DFT results

Be–Au pair (neutral atoms, isolated), lowest-lying state found, measured from the free-atom dissociation limit
functional: scalar-relativistic PBE0
remark: not checked against measurements
interaction energy (0.15 Å apart): 9144.1 eV
interaction energy (0.2 Å apart): 5056.9 eV
interaction energy (0.25 Å apart): 3108.7 eV
interaction energy (0.3 Å apart): 2047.8 eV
interaction energy (0.35 Å apart): 1398.6 eV
interaction energy (0.4 Å apart): 978.7 eV

copper in Fm-3m, brittle cleavage along a (100) sheet of Sb solutes occupying Cu lattice sites, antimony sheet concentration 3.92/nm², equivalent to 1 in every 4 primitive planar cells, neutral supercell, split at an interlayer distance of 1.79 Å
functional: DFT (r2SCAN)
traction (at a rigid opening of 0.25 Å): 14.5 GPa
traction (at a rigid opening of 0.45 Å): 17.7 GPa
traction (at a rigid opening of 0.52 Å): 17.9 GPa
traction (at a rigid opening of 0.65 Å): 17.4 GPa
traction (at a rigid opening of 0.9 Å): 14.9 GPa
traction (at a rigid opening of 1.4 Å): 8.80 GPa